## TiMoC2 (space group P3m1)
PBEsol results
density of states within about 0.2 eV of the Fermi level: 0.505 states/eV per atom

## MoW3VC4N (space group Cm), +2.25% strain along the [100] axis, no transverse cell relaxation
SCAN results
density of states within about 0.2 eV of the Fermi level: 0.146 states/eV per atom

## HgIn (space group P-6m2)
PBE results
density of states within about 0.2 eV of the Fermi level: 0.425 states/eV per atom

## C15 Laves phase BaPd2 (space group Fd-3m), +0.8% biaxial strain in the (001) plane
r2SCAN results
remark: doubtful
density of states within about 0.2 eV of the Fermi level: 0.176 states/eV per atom

## Nb
PBEsol results
density of states within about 0.2 eV of the Fermi level: 1.468 states/eV per atom
mean Fermi velocity: 5.766 10⁵ m/s
shear modulus (Hill average): 30.57 GPa
Young's modulus (Hill average): 86.86 GPa
elastic constant C11: 264.5 GPa
elastic constant C12: 142.4 GPa
experiment: shear modulus = 37.5 GPa (bcc, polycrystal, 298 K, commercial purity), Young's modulus = 100 GPa (bcc, 293 K), C11 = 252.7 GPa (bcc, single crystal), C12 = 134.5 GPa (bcc, single crystal, 300 K, adiabatic)

## Ti3TaSi4 (space group Pmmm)
PBEsol results
density of states within about 0.2 eV of the Fermi level: 0.578 states/eV per atom

## Hg2TeS (space group Fmmm)
r2SCAN results
density of states within about 0.2 eV of the Fermi level: 0.444 states/eV per atom

## PbMgLi2 (space group Fm-3m), keeping the Li2CdPb lattice
WC results
density of states within about 0.2 eV of the Fermi level: 0.269 states/eV per atom
mean Fermi velocity: 8.335 10⁵ m/s